crystal, theory, result
"PtS(110)/Ca4P2O(110), coincidence cell 3", r2SCAN+rVV10 with HSE06 band edges, ΔEv (PtS relative to Ca4P2O) -0.626 eV; ΔEc (PtS relative to Ca4P2O) -1.10 eV
GaS(0001)/BP(110), r2SCAN+rVV10 with HSE06 band edges, ΔEv (GaS relative to BP) -0.0949 eV; ΔEc (GaS relative to BP) 0.232 eV